DFT results

SrNiIrAs2 (I-4m2)
functional: r²SCAN
Bader volume averaged over Sr sites: 18.8 Å^3
Bader volume averaged over Ni sites: 12.8 Å^3
Bader volume averaged over Ir sites: 21.3 Å^3
Bader volume averaged over As sites: 22.1 Å^3

UPtAl (P-62m, #189)
functional: r²SCAN
Bader volume averaged over U sites: 20.5 Å^3
Bader volume averaged over Pt sites: 29.2 Å^3
Bader volume averaged over Al sites: 10.0 Å^3